Calculated properties

We ran RPBE on r2SCAN geometries on the $\mathrm{Y_{Hf}}$ defect in cubic HfN (hafnium nitride) [Fm$\bar{3}$m] (remark: not checked against measurements) and found that its dissolution energy of Y with elemental bulk Y and Hf as reference states is -0.12 eV.

When the $\mathrm{Ir_{N}}$ defect in hexagonal TaN (tantalum nitride) [P$\bar{6}$m2] is calculated with PBEsol on r2SCAN geometries (remark: not checked against measurements), the E$_{sol}$(Ir) vs. bulk Ir and N$_2$ is 10.52 eV.

When a single interstitial Ti atom in a-Ru$_{46}$W$_{28}$N$_{26}$ (largest-void insertion with ionic relaxation, mean of the per-site values) is calculated with PBEsol on r2SCAN geometries (remark: not checked against measurements; a learned potential made the glass; the glass settled further at some sites), the solution energy with respect to elemental bulk Ti is -1.84 eV.

When the $\mathrm{Al_{Hf}}$ defect in hexagonal HfB$_2$ (hafnium diboride) [P6/mmm] is calculated with r²SCAN (remark: not checked against measurements; may not be converged with the cell's size), the dissolution energy of Al with elemental bulk Al and Hf as reference states is 3.62 eV.

We ran PBEsol on r2SCAN geometries on the $\mathrm{Be_{i}}$ defect in tetragonal Ti$_2$CN [I4$_1$/amd] (ordered alloy) (remark: not checked against measurements) and found that its Be defect formation energy (reference: elemental bulk Be) is 3.24 eV.

When the $\mathrm{Zn_{N}}$ defect in hexagonal VN (vanadium nitride) [P$\bar{6}$m2] is calculated with r²SCAN (remark: not checked against measurements; a structure wasn't relaxed in its final electronic state), the E$_{sol}$(Zn) vs. bulk Zn and N$_2$ is 9.38 eV.

We ran HSE06 on r2SCAN geometries on a single interstitial Sb atom in a-AlN (q = +2, E$_F$ = E$_g$/2 above the VBM, average of the lowest-energy sites of all cells) (remark: not checked against measurements; a learned potential made the glass; the glass settled further in some cells) and found that its incorporation energy relative to an isolated Sb atom is 0.56 eV.

When an extra Ir atom in amorphous LaAlO3 (charge +2, Fermi level at mid-gap, mean over cells' lowest sites) is calculated with r2SCAN+rVV10 on r2SCAN geometries (remark: not checked against measurements; a learned potential made the glass), the solution energy with respect to elemental bulk Ir is 3.06 eV and the incorporation energy relative to an isolated Ir atom is -4.52 eV.